HSE06 run on wurtzite AlN (P63mc), Mg on Al's site next to Zn on Al's site, charge 0, spin 1, about Cs symmetry, nucleus: Al with 4 N at 1.88 to 1.93 Å, 4.94 Å from the atom with the most spin finished: ²⁷Al quadrupolar coupling constant = 6.35 MHz, asymmetry of the EFG tensor = 0.03, atomic spin population (Voronoi partitioning) = 0.000 electrons, l = 0 projected spin population in the atom's PAW sphere = -0.002 electrons, l = 1 component of the spin population in the atom's PAW sphere = -0.003 electrons, d-orbital spin population in the atom's PAW sphere = 0.004 electrons
DD-PBE0 on HSE06 geometries run on α-Al2O3 (R-3c), Hf on Al's site next to interstitial O, charge 0, spin 1/2, about C1 symmetry, nucleus: Al with 6 O at 1.83 to 2.03 Å, 1.91 Å from the atom with the most spin (remark: this charge is never the stable one) finished: ²⁷Al quadrupolar coupling constant = 4.87 MHz, atomic spin population (Voronoi partitioning) = -0.004 electrons